[PBEsol on r²SCAN geometries] Bi at an Ni site in a-Ni60Nb40, site-averaged (remark: not checked against measurements; a learned potential made the glass; only 2 sites gave a value): substitution energy relative to bulk Bi and bulk Ni = 1.95 eV
[r²SCAN] Zn at an Ru site in a-Ru72B28, site-averaged (remark: not checked against measurements; a learned potential made the glass): substitution energy relative to bulk Zn and bulk Ru = -0.07 eV
[rev-vdW-DF2] Ru substituting for one Si atom at a depth of 4.6 Å in Si/Ti-terminated C54-TiSi2(131), a < b < c setting (remark: this method missed its lab check on pure metals): E_sub (Ru replacing Si, solid Ru and Si as references) = 1.41 eV
[BEEF-vdW on rescaled rev-vdW-DF2 geometries] Ir substituting for one Ni atom in the outermost layer of the ferromagnetic Ni(111) surface (remark: the same calculation in rev-vdW-DF2 missed its lab check on pure metals): substitution energy of Ir for Ni relative to solid Ir and ferromagnetic bulk Ni = 0.07 eV, segregation energy E_seg with respect to the same type of site at a depth of 4.0 Å (negative if this site is favoured) = -0.03 eV
[BEEF-vdW on rescaled rev-vdW-DF2 geometries] Sc_Ru defect 0.2 Å beneath the CsCl-type RuSi(110) surface with mixed Ru/Si termination (remark: the same calculation in rev-vdW-DF2 missed its lab check on pure metals): E_sub (Sc replacing Ru, solid Sc and Ru as references) = -0.69 eV, segregation energy E_seg with respect to the same type of site at a depth of 4.2 Å (negative if this site is favoured) = -2.05 eV
[r²SCAN+rVV10 on rescaled rev-vdW-DF2 geometries] H substituting for one Pt atom in the first layer of the Pt(111) surface, H relaxed to one side of the vacancy, including the energy of vacancy formation (remark: the same calculation in rev-vdW-DF2 missed its lab check on pure metals): H-for-Pt substitution energy vs. ½ H2(g) and bulk Pt = 0.40 eV, segregation energy E_seg with respect to the same type of site at a depth of 4.6 Å (negative if this site is favoured) = -0.06 eV
[BEEF-vdW on rescaled rev-vdW-DF2 geometries] Zr in place of one Si atom 4.2 Å below the Si-terminated TaSi2(10-12) surface (remark: the same calculation in rev-vdW-DF2 missed its lab check on pure metals): E_sub (Zr replacing Si, solid Zr and Si as references) = 1.83 eV
[RPBE on rescaled rev-vdW-DF2 geometries] Sn in place of one Mo atom 4.6 Å below the Si-terminated hexagonal MoSi2(10-11) surface (remark: the same calculation in rev-vdW-DF2 missed its lab check on pure metals): E_f(Sn_Mo) with μ_Sn from solid α-Sn and μ_Mo from solid Mo = 5.25 eV
[r²SCAN+rVV10 on rescaled rev-vdW-DF2 geometries] one sulfur atom incorporated on the cobalt sublattice of CoAl at 2.1 Å below the Al/Co-terminated (110) face, S shifts off the site during geometry optimization (remark: the same calculation in rev-vdW-DF2 missed its lab check on pure metals; the slab may have a lower magnetic state; metastable, as a structure with a displaced host atom lies lower): E_sub (S vs. H2S(g) − H2(g), Co vs. FM solid Co) = 1.70 eV, segregation energy E_seg with respect to the same type of site at a depth of 4.1 Å (negative if this site is favoured) = -1.45 eV
[rev-vdW-DF2] Pt in place of one N atom 2.1 Å below the TiN(100) surface (remark: this method missed its lab check on pure metals): substitutional energy of Pt in place of N (Pt from bulk Pt, N to NH3 gas − 3/2 H2) = 6.15 eV, segregation energy E_seg with respect to the same type of site at a depth of 4.3 Å (negative if this site is favoured) = -0.34 eV
[BEEF-vdW on rescaled rev-vdW-DF2 geometries] one zirconium atom substituting for silicon in the uppermost plane of the silicon-terminated (112) face of tetragonal WSi2 (remark: the same calculation in rev-vdW-DF2 missed its lab check on pure metals): E_sub (Zr replacing Si, solid Zr and Si as references) = -0.37 eV, segregation energy E_seg with respect to the same type of site at a depth of 4.4 Å (negative if this site is favoured) = -1.83 eV
[rev-vdW-DF2] Nb in place of one Al atom in the top plane of the Al/Ni-terminated NiAl(110) surface (remark: this method missed its lab check on pure metals): E_sub (Nb replacing Al, solid Nb and Al as references) = 1.45 eV, segregation energy E_seg with respect to the same type of site at a depth of 4.2 Å (negative if this site is favoured) = -0.05 eV
[r²SCAN] V on Ta's site in amorphous Cu50Ta50, mean over sites (remark: not checked against measurements; a learned potential made the glass; only 2 sites gave a value): substitution energy relative to bulk V and bulk Ta = 0.08 eV
[rev-vdW-DF2] substitutional Sc on one Al site 5.8 Å below the Al-terminated RuAl(100) surface (remark: this method missed its lab check on pure metals): E_sub (Sc replacing Al, solid Sc and Al as references) = 0.19 eV
[r²SCAN+rVV10 on rescaled rev-vdW-DF2 geometries] one Co atom filling a monovacancy 3.0 Å beneath the Ru(10-10) surface (remark: the same calculation in rev-vdW-DF2 missed its lab check on pure metals; its moment differs between functionals, so its structure may too; a lower magnetic state may have been missed): substitution energy relative to bulk Ru and ferromagnetic bulk Co = 0.46 eV
[r²SCAN+rVV10 on rescaled rev-vdW-DF2 geometries] one platinum atom incorporated on the titanium sublattice of TiSi at 3.1 Å below the Si/Ti-terminated (210) face, cell axes ordered b < c < a (remark: the same calculation in rev-vdW-DF2 missed its lab check on pure metals): E_sub (Pt replacing Ti, solid Pt and Ti as references) = 1.67 eV, segregation energy E_seg with respect to the same type of site at a depth of 5.1 Å (negative if this site is favoured) = -0.20 eV
[RPBE on r²SCAN geometries] Re at an Ta site in a-TaB2, site-averaged (remark: not checked against measurements; a learned potential made the glass): substitution energy relative to bulk Re and bulk Ta = 1.41 eV
[PBEsol on r²SCAN geometries] Pt at an Nb site in a-Ni60Nb40, site-averaged (remark: not checked against measurements; a learned potential made the glass; only 2 sites gave a value): substitution energy relative to bulk Pt and bulk Nb = -0.75 eV
[RPBE on rescaled rev-vdW-DF2 geometries] substitutional S at the Zr site 4.6 Å below the Si-terminated ZrSi2(021) surface, cell axes ordered c < a < b, S displaced from the lattice site after relaxation (remark: the same calculation in rev-vdW-DF2 missed its lab check on pure metals): formation energy of substitutional S on the Zr site relative to H2S(g) − H2(g) and Zr(s) = 4.37 eV
[RPBE on r²SCAN geometries] Y at an Ti site in a-TiB2, site-averaged (remark: not checked against measurements; a learned potential made the glass): substitution energy relative to bulk Y and bulk Ti = 1.64 eV
[rev-vdW-DF2] Sc substituting for one Co atom 4.0 Å beneath the (0001) surface of ferromagnetic Co (remark: this method missed its lab check on pure metals): substitution energy of Sc for Co relative to solid Sc and ferromagnetic bulk Co = 0.10 eV
[r²SCAN+rVV10 on rescaled rev-vdW-DF2 geometries] one sulfur atom incorporated on the nickel sublattice of NiSi at 5.0 Å below the Ni/Si-terminated (010) face, b < a < c setting (remark: the same calculation in rev-vdW-DF2 missed its lab check on pure metals): E_sub (S vs. H2S(g) − H2(g), Ni vs. FM solid Ni) = 3.55 eV
[RPBE on r²SCAN geometries] Li on Hf's site in amorphous Hf41Si11N48, mean over sites (remark: not checked against measurements; a learned potential made the glass): substitution energy relative to bulk Li and bulk Hf = 1.11 eV
[r²SCAN+rVV10 on rescaled rev-vdW-DF2 geometries] substitutional Ru at the Si site 5.4 Å below the Sc-terminated ScSi(010) surface, setting with b > a > c (remark: the same calculation in rev-vdW-DF2 missed its lab check on pure metals; run without spin, though it may be magnetic): E_sub (Ru replacing Si, solid Ru and Si as references) = 1.38 eV
[r²SCAN] Si at an Ni site in a-Ni50Zr50, site-averaged (remark: not checked against measurements; a learned potential made the glass; only 2 sites gave a value): substitution energy relative to bulk Si and bulk Ni = -0.73 eV
[PBEsol on r²SCAN geometries] Hf on Ti's site in amorphous TiB2, mean over sites (remark: not checked against measurements; a learned potential made the glass): substitution energy relative to bulk Hf and bulk Ti = 0.37 eV
[PBEsol on r²SCAN geometries] Pt on Ta's site in amorphous Ta50N32O18, mean over sites (remark: not checked against measurements; a learned potential made the glass): substitution energy relative to bulk Pt and bulk Ta = 1.08 eV
[PBEsol on r²SCAN geometries] Ge at an Ru site in a-Ru72B28, site-averaged (remark: not checked against measurements; a learned potential made the glass): substitution energy relative to bulk Ge and bulk Ru = -0.06 eV
[r²SCAN+rVV10 on rescaled rev-vdW-DF2 geometries] one copper atom incorporated on the titanium sublattice of Ti5Si3 at 0.2 Å below the Si/Ti-terminated (0001) face (remark: the same calculation in rev-vdW-DF2 missed its lab check on pure metals; the slab may have a lower magnetic state): E_sub (Cu replacing Ti, solid Cu and Ti as references) = 0.76 eV, segregation energy E_seg with respect to the same type of site at a depth of 5.1 Å (negative if this site is favoured) = -1.37 eV
[r²SCAN] Ta at an Zr site in a-Cu50Zr50, site-averaged (remark: not checked against measurements; a learned potential made the glass; only 1 site gave a value): substitution energy relative to bulk Ta and bulk Zr = 0.71 eV
[PBEsol on r²SCAN geometries] B at an Nb site in a-NbN, site-averaged (remark: not checked against measurements; a learned potential made the glass): substitution energy relative to bulk B and bulk Nb = 2.55 eV
[rev-vdW-DF2] Ge in place of one Co atom 3.8 Å below the Co/Si-terminated CoSi2(110) surface (remark: this method missed its lab check on pure metals): substitution energy of Ge for Co relative to solid Ge and ferromagnetic bulk Co = 2.47 eV